Calculated properties

Bi2SSe2 (R3m, No. 160), two-dimensional (2D) nanosheet, 1-layer by r2SCAN+rVV10 (remark: doubtful) → ionization energy 6.6 eV
BiGaO3 (P21/c), (001) surface, 7.5 Å film by mBEEF → ionization energy 6.2 eV
Mg2Cd3Se2Te3 (100) (Imm2, No. 44), slab thickness = 6.7 Å by LDA (remark: doubtful: the cells may differ in a second way, such as a distortion that only some of them made, so their differences needn't come from the stated change) → ionization energy 5.5 eV
Al2S2Se (C2/m), sheet, 2 layers by r2SCAN+D4 → ionization energy 6.2 eV
FeSbSe (010) (P2_1/c, No. 14), slab thickness = 12.1 Å by PBEsol → ionization energy 4.8 eV
barium hydride nitride (11-20) (P-3m1, No. 164), slab thickness = 7.7 Å by SCAN → ionization energy 1.6 eV
ZrSe2I2, hafnium incorporated on the zirconium sublattice in a sheet, doped with 25% hafnium by r2SCAN → ionization energy 6.1 eV
PtSn2Nb2S10 (Cm, No. 8), two-dimensional (2D) nanosheet, 1-layer by LDA → ionization energy 6.0 eV